First-principles data

| Compound | Symmetry | Case | Theory | Remark | Surface formation energy [J/m^2] |
|---|---|---|---|---|---|
| BaIrPdO<sub>6</sub> | P312 | (11-20) facet, 10.5-Å-thick slab | BEEF-vdW | doubtful: it includes the strain energy of another functional's geometry | 0.93 |
| CoAg<sub>3</sub>Al<sub>3</sub> | R3m | (11-20) facet, 7.1-Å-thick slab | PBEsol | - | 1.21 |
| Y<sub>2</sub>Ni<sub>2</sub>Se | R-3m | (10-11) facet, 13.4-Å-thick slab | PBEsol | - | 1.53 |
| ordered V<sub>2</sub>In<sub>0.5</sub>Al<sub>0.5</sub>C | P-6m2 | (11-20) facet, 5.9-Å-thick slab | PBEsol | - | 2.80 |
| orthorhombic lanthanum yttriate | - | (100) facet, 12.1-Å-thick slab | vdW-DF-cx | doubtful: it includes the strain energy of another functional's geometry | 1.28 |
| LiSb<sub>3</sub>O<sub>4</sub>Cl<sub>2</sub> | Amm2 | (110) facet, 7.5-Å-thick slab | HSE06 | - | 0.19 |
| AuCu3-type TmIn<sub>3</sub> | - | (111) facet, 5.3-Å-thick slab | PET-OMat-S (machine-learned potential) | - | 0.63 |
| Li<sub>2</sub>NbF<sub>6</sub> | P-31m | (10-10) facet, 12.8-Å-thick slab | PBEsol | - | 0.28 |
| Co2Ge | Pnma | (100) surface, 9.9 Å film | MACE-MPA-0 (machine-learned potential) | - | 1.68 |
| Sr<sub>2</sub>ZnPAs | P2<sub>1</sub>/m | (100) facet, 7.0-Å-thick slab | r2SCAN | - | 0.40 |
| Cs<sub>2</sub>NaTiBr<sub>6</sub> | Fm-3m | (110) facet, 11.5-Å-thick slab | LDA | doubtful: it includes the strain energy of another functional's geometry | 0.29 |
| Cs<sub>2</sub>SnBrI<sub>3</sub> | Immm | (100) facet, 8.6-Å-thick slab | AM05 | doubtful: it includes the strain energy of another functional's geometry | 0.11 |
| MgHf<sub>2</sub>C | R3m | (11-20) facet, 4.9-Å-thick slab | PET-MAD-S 1.6 (machine-learned potential) | - | 2.12 |
| RbLiPdF6 | P312 | (11-20) surface, 10.5 Å film | WC | - | 0.89 |
| Nb<sub>8</sub>Ir | I4/mmm | (100) facet, 19.4-Å-thick slab | MACE-MPA-0 (machine-learned potential) | - | 2.37 |
| Ga<sub>2</sub>NP | Pmc2<sub>1</sub> | (110) facet, 12.1-Å-thick slab | HSE06 | - | 0.68 |